Within N12, Sc2InAlN4 (P2/m) is found to have a lowest optical phonon at the zone centre (negative if imaginary) of 139.7 cm⁻¹, a mean electronic relative permittivity of 8.652 and a long-wavelength refractive index (mean over directions) of 2.941. Nb3CrC4 (Pm-3m) (+2% biaxial strain in the (001) plane) was studied in PBEsol, where its lowest optical phonon at the zone centre (negative if imaginary) equals 152.7 cm⁻¹.